r2SCAN+rVV10 run on SrPdPtBi2 (P21/m) finished: (ρλ)_max (worst transport axis) = 34.2 ×10⁻¹⁶ Ω m²
r²SCAN run on tetragonal Ta₅GaSi₂ (I4/mcm) finished: (ρλ)_max (worst transport axis) = 36.4 ×10⁻¹⁶ Ω m²